Computed values

Q: What does vdW-DF-cx give for bismuth ruthenium iron oxide (Bi2RuFeO6) (R3) (+3% biaxial strain parallel to (0001))?
A: The near-Fermi-level density of states (DOS, window half-width ≈ 0.2 eV) is 0.591 states/eV per atom, the spin polarization P close to the Fermi level is 27.12 % and the largest local magnetic moment (spin contribution) is 3.575 Bohr magnetons.

Q: What does MACE-MPA-0 (machine-learned potential) give for manganese nickel selenide (MnNiSe2) (R-3m)?
A: The stiffness matrix element C44 is 30.62 GPa, the ν (Hill average) is 0.349, the polycrystalline longitudinal sound velocity is 4.333 km s⁻¹, the transverse acoustic velocity v_T in polycrystalline form is 2.086 km s⁻¹ and the Debye temperature from elastic wave velocities is 267.5 K.